Calculated properties

We ran RPBE//rev-vdW-DF2 on CH3N(a) → CH3(a) + N(a) on the Mo(110) facet (remark: not checked against measurements) and found that its ΔE_rxn (species adsorbed separately) is -0.37 eV.
We ran ωB97M-V//ωB97X-D3(BJ) on the gas-phase DEA reaction TaCl5(CO) + e⁻ → TaCl4(CO) + Cl⁻ (remark: not checked against measurements) and found that its thermochemical threshold at 0 K is -0.17 eV.